DFT results

single Cr adatom on free-standing pristine graphene under 4% biaxial tensile strain by rev-vdW-DF2 on r2SCAN+rVV10 geometries (remark: the same calculation in r2SCAN+rVV10 missed its lab check) => binding energy at the most stable site, relative to the free atom (positive = bound) 0.66 eV
one P atom on free-standing monolayer h-BN with a six-atom hole (one ring) by rev-vdW-DF2 on r2SCAN+rVV10 geometries (remark: barely checked against measurements) => binding energy at the most stable site (relative to the free atom, positive if bound) 5.66 eV, deepest-site energy referenced to an adatom on the defect-free sheet -5.50 eV
single Al atom on suspended pristine single-layer 1H-WSe₂, 6% biaxial tension applied by RPBE on r2SCAN+rVV10 geometries (remark: the same calculation in r2SCAN+rVV10 missed its lab check; at its deepest site the atom has taken the place of one W, which it pushed off) => binding energy at the most stable site, relative to the free atom (positive = bound) 1.63 eV
one Ta atom on free-standing monolayer 1H-MoS2 with two S vacancies, one in each face and as close as they can be, at 6% biaxial tension by rev-vdW-DF2 on r2SCAN+rVV10 geometries (remark: the same calculation in r2SCAN+rVV10 missed its lab check) => binding energy at the most stable site, relative to the free atom (positive = bound) 7.83 eV, transition-state energy for penetration relative to the free atom -6.59 eV, energy relative to an adatom on the pristine sheet at its deepest site -1.67 eV, energy difference between the penetration transition state and an adatom on the pristine sheet, positive if the transition state is higher -0.42 eV
Al in Fm3̄m, Si-H pair (Si on Al's site and interstitial H), cell with 108 lattice sites, defect–defect distance 3.29 Å, 3 bridging host atoms, H 6-fold coordinated to Al by PBEsol on rescaled r2SCAN geometries (remark: not checked against measurements) => pair binding energy (positive when binding is favorable) -0.064 eV
Cu in Fm3̄m, Mo-Mo pair (Mo on Cu's site), 108-atom host supercell by PBEsol on rescaled r2SCAN geometries (remark: the same calculation in r2SCAN missed its lab check on indium's pairs in Cu and Ag; the interaction reaches far, so further shells and periodic images may matter) => binding energy Eb in the most energetically favorable arrangement identified (positive values indicate attraction) 1.091 eV
single Re atom adsorbed on a free-standing 1H-MoS₂ monolayer containing one substitutional Nb at one Mo site by RPBE on r2SCAN+rVV10 geometries (remark: the same calculation in r2SCAN+rVV10 missed its lab check; a lower state that displaces an atom of the sheet isn't counted) => binding energy at the most stable site, relative to the free atom (positive = bound) 2.94 eV, energy relative to an adatom on the pristine sheet at its deepest site -1.97 eV
one Si atom on free-standing monolayer h-BN with a single B vacancy by r2SCAN+rVV10 (remark: barely checked against measurements) => binding energy at the most stable site (relative to the free atom, positive if bound) 11.87 eV, deepest-site energy referenced to an adatom on the defect-free sheet -11.12 eV
Rh in Fm3̄m, Ru-O pair (Ru on Rh's site and interstitial O), 108-site supercell, pair distance 1.91 Å, no shared host neighbors, O coordinated to 3 Rh by PBEsol on rescaled r2SCAN geometries (remark: not checked against measurements) => pair binding energy (positive when binding is favorable) 0.139 eV
single Na atom on suspended pristine single-layer 1H-WSe₂, 6% biaxial tension applied by HSE06+rVV10 on r2SCAN+rVV10 geometries (remark: the same calculation in r2SCAN+rVV10 missed its lab check) => binding energy at the most stable site, relative to the free atom (positive = bound) 1.70 eV, transition-state energy for penetration relative to the free atom 0.90 eV
Cr adatom on monolayer 1H-MoS₂ (free-standing, one S vacancy in the upper face) under 4% biaxial tension by r2SCAN+rVV10 (remark: this method missed its lab check) => binding energy at the most stable site, relative to the free atom (positive = bound) 3.21 eV, energy relative to bulk Cr at its deepest site 0.53 eV, energy relative to an adatom on the pristine sheet at its deepest site -1.35 eV
single Ag atom on suspended pristine single-layer 1H-WSe₂, 4% biaxial tension applied by HSE06+rVV10 on r2SCAN+rVV10 geometries (remark: the same calculation in r2SCAN+rVV10 missed its lab check) => binding energy at the most stable site, relative to the free atom (positive = bound) 0.64 eV, transition-state energy for penetration relative to the free atom 1.66 eV